First-principles data

When Ir deposition on an Ir(111) substrate by thermal ALD with sequential exposures to IrCl(CO)3 and then CH3OH (doses: 10 Pa for 2 s then 100 Pa for 10 s, with 5 s purges) is calculated with a mean-field microkinetic model on optB88-vdW//rev-vdW-DF2 (worse than guessing on published processes) (remark: this model missed its lab check; the model has no sink for the precursor's carbon, so any that stays limits growth; unlimited, CVD-like growth from an endless supply of gas, with solid C favoured), the net Ir growth per cycle (300 °C) is 21 atoms/nm² and the net Ir growth per cycle (400 °C) is 780 atoms/nm².